Within LAK + defect scattering theory, interstitial H in NiAl [Pm-3m] (remark: not checked against measurements) is found to have a residual resistivity in the dilute limit of 1.58 μΩ cm per at.%.
Within r2SCAN + defect scattering theory, an O interstitial (O(i)) in orthorhombic Ru2Si [#62] (remark: not checked against measurements) is found to have a residual resistivity in the dilute limit (averaged over directions) of 35.1 μΩ cm per at.%, a residual resistivity in the dilute limit (along a) of 48.9 μΩ cm per at.%, a residual resistivity in the dilute limit (along b) of 18.6 μΩ cm per at.% and a residual resistivity in the dilute limit (along c) of 37.6 μΩ cm per at.%.
Interstitial C in Ta2Si [I4/mcm] was studied in LAK + defect scattering theory (remark: not checked against measurements; spin-orbit coupling would change it), where its residual resistivity in the dilute limit (averaged over directions) equals 32.4 μΩ cm per at.%.
Within PBEsol + defect scattering theory, Ti at the Cu position (TiCu) in monoclinic AlCu [#12] (the 4i Cu site whose nearest neighbor is Al at 2.49 Å, cell with β = 125°) (remark: not checked against measurements) is found to have a residual resistivity in the dilute limit (averaged over directions) of 40.3 μΩ cm per at.%.